formula, space group, theory, result
SiS2 (silicon(IV) sulfide), P21/c, r²SCAN+rVV10, "per-atom electron population of the occupied Si(3p) states 2.2; per-atom electron population of the occupied S(3p) states 4.6; sulfur 3p band centre (filled states only, valence band top at zero) -2.37 eV"
La2NbRh3As4, P-4m2, DFT (r2SCAN), size of the Nb NMR quadrupolar coupling CQ 21.0 MHz; frequency of the uppermost Nb NQR line 3.50 MHz
Y6Pt2Al, Immm, DFT (r2SCAN), average atomic basin volume of yttrium from Bader analysis 21.2 Å3; average atomic basin volume of platinum from Bader analysis 34.1 Å3; average atomic basin volume of aluminum from Bader analysis 42.0 Å3
Ca2Ir12P7, P-3, DFT (r2SCAN), "ε″ (interband, 3 eV) 19; ε″ (interband, 5 eV) 9.9"
ZrPdSb, Pnma, DFT (r2SCAN), C11 178 GPa; C12 124 GPa; C13 91.0 GPa; C22 182 GPa; C23 126 GPa; C33 213 GPa
NaSc5Te8, C2/m, r²SCAN+rVV10, heat of formation -1.39 eV/atom
CaMnInBr5, C2/c, r²SCAN+U+rVV10, electron effective mass 1.50 m_0
Fr2NaAlP2, Ibam, r²SCAN+rVV10, electron effective mass 0.19 m_0
NaAs, P212121, DFT (r2SCAN), effective electron mass in the a direction 0.22 m_0; electron mass parallel to the c-axis 0.47 m_0; electron effective mass along the b axis 0.98 m_0
NiTi2O2(PO4)2, P21/c, r²SCAN+U shifted to the HSE06 gap, long-wavelength index of refraction 1.91; optical dielectric constant 3.64; optical constant n at 589 nm 1.95; long-wavelength birefringence 0.183; 589 nm birefringence 0.207; Abbe number 28
Ca2SnIrO6, P21/c, DFT (r2SCAN), average spin moment ms per Ir site including the moments it induces 1 μB
Ag2TaV2S6, P-1, DFT (r2SCAN), B/G ratio 2.85; longitudinal sound velocity 4.00 km/s; S-wave velocity VS 1.96 km/s; average sound speed v_avg 2.20 km/s; Debye temperature TD 242 K; minimal lattice thermal conductivity (k_min) 0.60 W m-1 K-1